SnSb2Te4 (space group R-3m), -1.2% biaxial strain in the (0001) plane; HISS; calculated Eg: 0.64 eV
ScAg2Al3 (space group P6/mmm), on the lattice of ScCu2Al3; PET-OMat-S (machine-learned potential) (remark: without LO-TO splitting); top zone-centre optical mode: 521 cm⁻¹
SnBr2I2 (space group C2/c); rVV10 (remark: without LO-TO splitting); top zone-centre optical mode: 238 cm⁻¹
Ge3Pb5 (space group P-43m); MS2; density of states within about 0.2 eV of the Fermi energy: 0.210 states/eV per atom
ScGe2SbSe5 (space group Cm); DFT-PBEsol (remark: doubtful); average ε∞: 27.20; directionally averaged long-wavelength refractive index: 5.215
Pb2SO (space group Pmc21); HISS; calculated Eg: 1.53 eV
As2SSe2 (space group R-3m); rVV10; lowest zone-center optical phonon frequency (negative if imaginary): 42.67 cm⁻¹
PtNiSi (space group F-43m), same cell size and shape as PtPdSi; PBEsol+DMFT; maximum long-time d-shell magnetic moment in the paramagnetic phase: 0.100 μ_B; largest instantaneous d-shell moment m_inst: 0.992 μ_B; mass enhancement m*/m: 1.269
Zr3SiC (space group Pm-3m); hybrid DFT (HSE06); calculated Eg: 0.00 eV
Au2AgAl (space group P4/mmm); DFT (r2SCAN); unit-cell parameter a: 3.100 Å; c-axis length: 6.942 Å; crystal density: 13.16 g/cc; mean NN distance: 2.739 Å
BaPt5 (space group P6/mmm); PET-OMat-S (machine-learned potential); formation energy: -0.50 eV/atom
Hf2PdAg3 (space group P4mm); PET-OMAD-S (machine-learned potential); formation energy: -0.28 eV/atom
YbHgSn (space group P63mc), (0001) biaxial strain, ε = -1%; WC (remark: doubtful); density of states within about 0.2 eV of the Fermi energy: 0.654 states/eV per atom
Ta5Mo (space group P4/mmm); hybrid DFT (HSE06); volume: 17.6 A^3/atom
Ag2SnSe2Te (space group Cmc21); DFT-PBEsol; formation energy: -0.14 eV/atom
YTiIrZn (space group F-43m), same cell size and shape as YScIrZn; PBEsol+SOC; density of states within about 0.2 eV of the Fermi energy: 0.804 states/eV per atom; Fermi velocity averaged over the Fermi surface: 2.498 10⁵ m/s